* BaSrW2O8 (space group I-4): rSCAN (remark: doubtful: it includes the strain energy of another functional's geometry) ΔH_mix relative to BaWO4 (I41/a) and SrWO4 (I41/a) 10.88 meV atom⁻¹